DFT results

H-terminated Ge(111) surface, one H atop each top Ge atom, after Cl substitution of 4.8 H nm⁻², removal of one surface atom as GeCl(g), surface unit cell of 1.25 nm² | RPBE//r²SCAN+rVV10 (remark: not checked against measurements; an upper bound) | energy cost of removal at the easiest site found, with any ligands abstracted from the surface: 3.12 eV
bare buckled-dimer Si(100), p(2×2) cell, following sulfur adsorption to 10.2 × 10¹⁴ cm⁻², removal of one surface atom as SiS(g), surface unit cell of 1.18 nm² | RPBE//r²SCAN+rVV10 (remark: not checked against measurements; a rebuilt layer, which a real surface needn't reach; an upper bound) | energy cost of removal at the easiest site found, with any ligands abstracted from the surface: 2.59 eV